First-principles data

| Compound | Space group | System | Method | Result |
|---|---|---|---|---|
| AlAsBi₃Ga₃ | No. 25 | on the lattice of Ga3AlPBi3 | MACE-MPA-0 (machine-learned potential) | VRH shear modulus G 16.37 GPa; aggregate Young's modulus Y (VRH) 44.45 GPa; Poisson's ratio νH in the Hill approximation 0.358; isotropic aggregate VP 3.341 km s⁻¹; transverse acoustic velocity vT in polycrystalline form 1.571 km s⁻¹; ΘD (elastic) 170.7 K |
| Al₂LaO₆Ti | No. 164 | - | MACE-MPA-0 (machine-learned potential) | VRH shear modulus G 55.73 GPa; aggregate Young's modulus Y (VRH) 149.1 GPa; elastic tensor component C11 184.4 GPa; elastic tensor component C12 114.0 GPa; elastic tensor component C13 144.5 GPa; elastic tensor component C33 242.0 GPa |
| Cd₂HgO₃ | No. 44 | - | r2SCAN meta-GGA | VRH shear modulus G 9.96 GPa; aggregate Young's modulus Y (VRH) 28.94 GPa; Poisson's ratio νH in the Hill approximation 0.453; isotropic aggregate VP 3.885 km s⁻¹; transverse acoustic velocity vT in polycrystalline form 1.136 km s⁻¹; ΘD (elastic) 150.0 K |
| ordered Cd₀.₅Zn₀.₅Te | No. 123 | - | PET-OMAD-S (machine-learned potential) | VRH shear modulus G 20.69 GPa; aggregate Young's modulus Y (VRH) 54.74 GPa; elastic tensor component C11 78.90 GPa; elastic tensor component C12 52.95 GPa; elastic tensor component C13 22.98 GPa; elastic tensor component C33 107.7 GPa |
| Ga3B5N7P | P3m1 | - | SevenNet-0 (machine-learned potential) | VRH shear modulus G 78.57 GPa; aggregate Young's modulus Y (VRH) 208.2 GPa; elastic tensor component C11 299.8 GPa; elastic tensor component C12 154.6 GPa; elastic tensor component C13 120.2 GPa; elastic tensor component C33 400.6 GPa |
| In4NP2As | P3m1 | - | PET-MAD-S 1.6 (machine-learned potential) | VRH shear modulus G 30.58 GPa; aggregate Young's modulus Y (VRH) 80.26 GPa; elastic tensor component C11 110.6 GPa; elastic tensor component C12 51.79 GPa; elastic tensor component C13 43.70 GPa; elastic tensor component C33 143.2 GPa |
| Cu₇Tl | No. 225 | - | GFN1-xTB (tight binding) | VRH shear modulus G 14.69 GPa; aggregate Young's modulus Y (VRH) 40.77 GPa; elastic tensor component C11 74.41 GPa; elastic tensor component C12 53.36 GPa; elastic tensor component C44 18.37 GPa; Poisson's ratio νH in the Hill approximation 0.388 |
| Co₈Pt | No. 139 | - | EAM (force field) | VRH shear modulus G 56.61 GPa; aggregate Young's modulus Y (VRH) 153.7 GPa; elastic tensor component C11 282.8 GPa; elastic tensor component C12 95.06 GPa; elastic tensor component C13 161.9 GPa; elastic tensor component C33 215.9 GPa |